DFT results

perovskite CaTiO3 supercell of 8 formula units with 1 Ti replaced by Mg and another 2 by Ta, stress-free P1 cell, most stable ordering found, pseudocubic frame with a ≤ b ≤ c / LDA (remark: not checked against measurements; the cell is polar, so this may be a frozen ferroelectric's response; includes local shifts around the defects) / ionic polarization from formal charges 3.6 μC/cm²
atomic O adsorbed on TiN(111), with a full layer of O in the places of the next N, coverage of 1.08 × 10¹⁴ cm⁻² / RPBE (remark: an idealized termination; a bond of the surface opens) / shortest bond from adsorbate O to surface Ti 1.62 Å
a 5-atom Ir cluster on α-cristobalite SiO2(101) with 4.9 single silanols per nm², lowest form found, unreacted with the surface / PBEsol (remark: the same calculation in r2SCAN+rVV10 missed its lab check; may include a change of the surface itself; rests on an intact structure that is metastable against reacting with the surface; the flat form isn't level) / binding energy per atom against isolated adatoms (positive if bound) 2.60 eV / energy to detach one atom as an isolated adatom 2.93 eV / energy per atom relative to the bulk metal 3.66 eV / binding energy per atom against free atoms (positive if bound) 4.71 eV / energy to split into adsorbed clusters of 3 and 2 atoms 4.51 eV
F⁻ formation from gaseous SiFBrI2 by electron-induced ion-pair dissociation, leaving SiBrI2⁺ / B2GP-PLYP-D3(BJ)//ωB97X-D3(BJ) (remark: not checked against measurements) / thermochemical threshold energy at 0 K 10.07 eV
substitutional Mg on the Ti site in amorphous Ti42C17N41, mean value over the sites sampled / RPBE on r²SCAN geometries (remark: not checked against measurements; a learned potential made the glass) / substitution energy (against bulk Mg and bulk Ti) 1.95 eV
amorphous InGaZnO4 of low density (4.75 g/cm³), O atom (neighbours Ga at 1.87 Å (which has 5 O), Ga at 1.87 Å (4 O), Ga at 1.96 Å (5 O)), defect-free, quenched sample 7 / LAK ΔSCF on r²SCAN geometries (remark: not checked against measurements; a learned potential made the glass) / core-level O 1s binding-energy shift (relative to its element's mean in the defect-free film) 0.54 eV
Ce-doped polar orthorhombic Hf0.5Zr0.5O2 (Pca2₁) with Ce on 6.25% of cation sites, epitaxially strained to the (111) plane of the polar phase at +1% biaxial strain, in its own lowest-energy orientation, single Hf15Zr15Ce2O64 SQS / LDA (remark: not checked against measurements) / shortest edge of the pseudocubic cell 5.050 Å / middle edge of the pseudocubic cell 5.062 Å / longest edge of the pseudocubic cell 5.233 Å
defect-pyrochlore CaSnO3, stress-free / HSE06 on r²SCAN+rVV10 geometries (remark: not checked against measurements; the defect-pyrochlore cell's phonons weren't tested) / energy relative to the perovskite phase 1397.5 meV per formula unit
the reaction CNH2* → CNH* + H* on Ni-terminated δ-Ni2Si(100) (axes b < a < c) / r²SCAN+rVV10//rev-vdW-DF2 (remark: the same calculation in rev-vdW-DF2 missed its lab check) / activation barrier from the adsorbed reactant 1.28 eV
Si(110) with a monolayer of H (one on each outermost Si atom), etch step (*Si)(*SiH)SiF2 + H2O(g) → (*SiH)SiF2(OH) + *SiH (H2O breaking the Si-Si back bond; once the site has reacted with 1 HF), lateral cell size: 1.25 nm² / r²SCAN+rVV10 (remark: this method missed its lab check on barriers; a higher saddle may lie on the way) / activation barrier (from the adsorbed state) 0.84 eV / transition-state energy (relative to the separated reactants) 0.59 eV / reverse barrier 2.18 eV
clean W(110) vs. amorphous HfO2 with 6.7 OH/nm², initial uptake of tetrakis(dimethylamido)hafnium after the inhibitor trimethoxy(propyl)silane (100 Pa; a full layer wherever it stays), gas-phase precursor at a pressure of 10 Pa / transition-state theory on optB88-vdW//r²SCAN+rVV10 (no better than guessing on published processes) (remark: r2SCAN+rVV10 missed its lab check on sticking probabilities; first steps on ideal surfaces, not a film's selectivity; one patch of a glass that a learned potential made; the limits are for a further step that takes 1 s or no time; this approach missed its lab check on selectivity) / lower limit of log10 of the uptake rate on W(110) over that on HfO2 (150 °C) -1.4 / upper limit of log10 of the uptake rate on W(110) over that on HfO2 (150 °C) 8.9
sinoite (disilicon dinitride oxide), silicon-site rhodium / HSE06 (remark: less sure for a partly filled d or f shell; the host's gap may be too narrow) / transition level above valence band (+1/0) 1.35 eV / transition level below conduction band (+1/0) 5.24 eV / transition level above valence band (0/-1) 2.76 eV / transition level below conduction band (0/-1) 3.83 eV / transition level above valence band (-1/-2) 4.15 eV / transition level below conduction band (-1/-2) 2.44 eV
polar orthorhombic (Pca21) ZrO2 with Y on 12.5% of the cation sites and compensating vacancies on 3.12% of the O sites, with the dopants clustered on neighbouring sites, stress-free, Zr28Y4O62 cell, uniform polarization reversal with oxygen crossing the cation planes, through Pbcm / HSE06 on r²SCAN+rVV10 geometries (remark: the polar phase is strongly distorted) / calculated band gap (at the transition state) 4.8 eV
hydroxylated α-Al2O3(0001) surface with 15.3 bridging OH groups per nm², band of the skeletal bend at CH bonded to two C (mixed with the skeletal bend at C bonded to three C; one mode per cell) at the reacting site after the step O-H* + Hf(MeCp)2Me(OMe) → O-Hf(MeCp)2(OMe)* + CH4, slab model with a cell area of 1.4 nm² / rev-vdW-DF2 (remark: such values missed their lab check in r2SCAN+rVV10; the product may have lower forms) / harmonic wavenumber 583 cm-1
monoclinic gallium oxide, hydrogen interstitial defect adjacent to an oxygen vacancy, charge +1, on the O site with 3 Ga at 1.84 to 1.94 Å, atom: Ga with 1 H at 1.62 Å and 3 O at 1.84 to 1.86 Å, 1.6 Å from the defect / HSE06 ΔSCF on r²SCAN geometries (remark: such values missed their lab check, which had only other elements; the H fills the vacancy) / core-level Ga 2p binding-energy shift (relative to the same site in the perfect crystal) 0.44 eV / core-level Ga 2p binding-energy shift (relative to the mean over Ga's sites in the perfect crystal) 0.48 eV
c-boron nitride, boron-site hafnium, in the q = +1 charge state / r2SCAN / displacement of Hf from the lattice site 0.01 Å
dissociation of rearranged HfH3Cl⁺ into HfH3⁺ and Cl in the gas phase / ωB97M-V//ωB97X-D3(BJ) (remark: not checked against measurements) / dissociation energy at 0 K 3.86 eV
gas-phase dissociation AlCl3(PMe3)⁺ → AlCl2(PMe3)⁺ + Cl / ωB97M-V//ωB97X-D3(BJ) (remark: not checked against measurements) / dissociation energy at 0 K 1.81 eV
BHCl adsorbed on Ru(0001) / optB88-vdW//rev-vdW-DF2 (remark: the same calculation in rev-vdW-DF2 missed its lab check) / formation energy (against BH3(g), HCl(g) and H2(g)) -2.80 eV
amorphous WO3 slab with a surface OH density of 4.1 per nm², modeling the native oxide on tungsten, reaction C2H3O2* + H2O → AcOH + OH* at a full inhibitor layer of acetic acid (bound by AcOH + OH* → C2H3O2* + H2O; 3.4 per nm²), 1.46 nm² periodic slab model / HSE06-D3(BJ)//r²SCAN+rVV10 (remark: r2SCAN+rVV10 missed its lab check on layers' densities and losses; one patch of a glass that a learned potential made; other bonds change too) / reaction energy (from the separated reactants to the adsorbed products) -1.09 eV / reaction energy (from the separated reactants to the separated products) -0.61 eV / desorption energy of the gaseous product 0.48 eV
free-standing (0001) film of 6 cation layers cut from layered hexagonal (P63/mmc) AlN, indexed with a = 3.3 Å, b = 3.3 Å, c = 4.1 Å, no adsorbates / HSE06 on r²SCAN+rVV10 geometries (remark: not checked against measurements; the k-mesh can miss a band edge) / ionisation energy (mean of both faces) 6.02 eV / electron affinity (mean of both faces) 1.39 eV / calculated band gap (counting any surface states) 4.6 eV
gas-phase reaction SnCl3(OCH2CF3) → SnCl3 + OCH2CF3 / a collision-limit estimate on r²SCAN-D4//PBE0-D3(BJ) (remark: not checked against measurements) / log10 of an upper bound on the high-pressure rate constant in s⁻¹ (200 °C) -11.2 / log10 of an upper bound on the high-pressure rate constant in s⁻¹ (300 °C) -5.7 / log10 of an upper bound on the high-pressure rate constant in s⁻¹ (400 °C) -1.9
CO* dissociation to C* and O* on the Al/Ir termination of IrAl(110) / RPBE//rev-vdW-DF2 (remark: not checked against measurements) / reaction energy (each species adsorbed separately) 2.09 eV
iridium monosilicide (space group Pnma), diffusion of interstitial carbon / r2SCAN (remark: not checked against measurements) / migration barrier for diffusion within the (100) plane (without zero-point energy) 1.60 eV / migration barrier for diffusion within the (100) plane (with zero-point energy) 1.57 eV
w-AlN:Y with Y at 33.3% of cation sites, (0001) film, 0% biaxial strain, one Al32Y16N48 SQS / r²SCAN+rVV10 (remark: not checked against measurements) / longitudinal sound speed along c at open circuit 8.03 km/s
beta-silicon nitride, nitrogen vacancy adjacent to silicon-site titanium, charge +1, on the N site with 3 Si at 1.73 Å, atom: Ti with 4 N at 1.86 to 2.76 Å, part of the defect / r²SCAN ΔSCF (remark: such values missed their lab check, which had only other elements) / initial-state part of the Ti 2p shift (relative to Ti on Si's site at charge 0) 1.22 eV
amorphous In-Ga-Zn-O (In:Ga:Zn = 4:2:3), O atom (bonded to 4 In; 3.95 Å from the defect) at an O vacancy holding two H (charge +2; as one H on metal and a hydroxyl; the missing O was bonded to 1 In, 1 Ga and 2 Zn; nearest metals Ga at 1.8 Å, Zn at 2.1 Å, In at 2.5 Å, Zn at 2.9 Å and Zn at 3.5 Å) / HSE06 on r²SCAN geometries (remark: such values missed their lab check; a learned potential made the glass) / quadrupole coupling C_Q of ¹⁷O 2.49 MHz
amorphous In-Ga-Zn-O (In:Ga:Zn = 1:4:1), O atom (bonded to 1 In and 2 Ga; 3.64 Å from the defect) at interstitial H (charge +1; as a hydroxyl; nearest metals Ga at 2.4 Å, Ga at 2.6 Å, In at 2.6 Å, Ga at 2.8 Å and Ga at 2.9 Å) / LAK on r²SCAN geometries (remark: such values missed their lab check; a learned potential made the glass; includes a lasting rearrangement of the glass) / quadrupole coupling C_Q of ¹⁷O 6.48 MHz
polar orthorhombic (Pca21) ZrO2 with La on 3.12% of the cation sites and F on 1.56% of the anion sites, stress-free, one quasi-random Zr31LaO63F cell, uniform polarization reversal with oxygen crossing the cation planes, through Pbcm / LDA (remark: the same calculation in r2SCAN+rVV10 missed its lab check; real films switch at far lower fields) / intrinsic coercive field from the path's steepest slope (forward) 14.1 MV/cm / intrinsic coercive field from the path's steepest slope (backward) 14.1 MV/cm
polar orthorhombic (Pca21) ZrO2 with Ba on 3.12% of the cation sites and compensating vacancies on 1.56% of the O sites, clamped to the polar phase's (111) plane at +1% biaxial strain, in its own lowest orientation, one quasi-random Zr31BaO63 cell / LDA (remark: not checked against measurements) / shortest edge of the pseudocubic cell 5.038 Å / middle edge of the pseudocubic cell 5.069 Å / longest edge of the pseudocubic cell 5.254 Å
a-SiCN:H (39 at.% H, Si36N22C28H54), reaction Si-H + NH3 → Si-NH2 + H2 of one molecule with one Si-H bond, for one reaction site picked to give a low-energy transition state, where H bonded to 1 Si is displaced from Si bonded to 1 H, 1 N and 2 C, breaking a 1.49 Å bond / rev-vdW-DF2 on r²SCAN+rVV10 geometries (remark: the same calculation in r2SCAN+rVV10 missed its lab check on reaction energies; the glass is a bond-switching model) / reaction energy (from the free gas and the empty glass, with the by-product removed to the gas, negative if favourable) -0.59 eV
Mo(CO)2 on Mo/N-terminated β-Mo2N(001) / rev-vdW-DF2 (remark: the surface itself rearranges) / net Bader charge on the adsorbate -1.39 e / work function change on adsorption (one adsorbate per 1.08 nm²) 0.13 eV / highest harmonic wavenumber of the adsorbate 1160 cm-1